Q: What does DFT-r2SCAN give for polar orthorhombic (Pca21) HfO2 with Y on 6.25% of the cation sites, Sc on 6.25% of the cation sites and compensating vacancies on 3.12% of the O sites (stress-free, one quasi-random Hf28Y2Sc2O62 cell, uniform polarization reversal with oxygen crossing the cation planes, through Pbcm) (remark: not checked against measurements)?
A: The barrier height for polarization switching is 176.5 meV per formula unit, the ΔE between final and initial polarization states, E_final − E_initial, with dopants kept on their original sites is -0.9 meV per formula unit and the half the switched polarization along c is 70.3 μC/cm².

Task: estimate the DFT-r2SCAN result for Ce-substituted Pca2₁ ZrO2, 6.25% of cation sites (Zr30Ce2O64 SQS (one configuration), (111) film strained biaxially by +3%, collective polarization reversal, o-t-o path) (remark: not checked against measurements; probably an upper bound; the tetragonal structure is distorted).
Answer: barrier height for polarization switching 6.7 meV per formula unit

Q: What does DFT (LDA) give for Si-substituted Pca2₁ ZrO2, 6.25% of cation sites (+1% biaxially strained (111) film, disorder represented by a single Zr30Si2O64 SQS, concerted polarization flip, polar and spacer layers exchanging roles) (remark: not checked against measurements; the polar phase is strongly distorted)?
A: The barrier height for polarization switching is 13.8 meV per formula unit, the ΔE between final and initial polarization states, E_final − E_initial, with dopants kept on their original sites is 0.0 meV per formula unit and the half the switched polarization along c is 42.0 μC/cm².

Q: What does DFT (LDA) give for polar orthorhombic (Pca21) HfO2 with Ba on 3.12% of the cation sites and compensating vacancies on 1.56% of the O sites ((111) film, +1% biaxial strain, one Hf31BaO63 SQS, lowest-barrier unconstrained switching path found, 32 f.u.) (remark: not checked against measurements)?
A: The barrier height for polarization switching is 52.0 meV per formula unit.

Q: What does DFT-r2SCAN give for wurtzite ZnO with 4.17% Be on the cation sublattice (zero stress, single Zn46Be2O48 SQS, lowest-energy unconstrained switching path found, 48 f.u. reversed) (remark: not checked against measurements)?
A: The barrier height for polarization switching is 56.7 meV per formula unit.

Q: What does HSE06 on r2SCAN+rVV10 geometries give for polar orthorhombic (Pca21) ZrO2 with Sr on 3.12% of the cation sites and compensating vacancies on 1.56% of the O sites (ε = +1% (biaxial), (111) film, Zr31SrO63 SQS supercell, uniform P reversal, oxygen moving across the cation planes via a Pbcm structure) (remark: not checked against measurements)?
A: The barrier height for polarization switching is 162.4 meV per formula unit.

Q: What does HSE06 on r2SCAN+rVV10 geometries give for polar orthorhombic (Pca21) ZrO2 with Gd on 6.25% of the cation sites and compensating vacancies on 1.56% of the O sites (-2% biaxially strained (111) film, disorder represented by a single Zr30Gd2O63 SQS, concerted polarization flip, polar and spacer layers exchanging roles) (remark: not checked against measurements; the polar phase is strongly distorted)?
A: The barrier height for polarization switching is 24.3 meV per formula unit.

Task: estimate the DFT-r2SCAN result for Lu- and Nb-codoped o-HfO2 (Pca2₁), Lu at 3.12% and Nb at 3.12% of the cation sublattice (zero stress, single Hf30LuNbO64 SQS, homogeneous polarization switching via Pbcm, O ions crossing the cation planes) (remark: not checked against measurements).
Answer: barrier height for polarization switching 177.5 meV per formula unit, ΔE between final and initial polarization states, E_final − E_initial, with dopants kept on their original sites 0.4 meV per formula unit and half the switched polarization along c 69.3 μC/cm²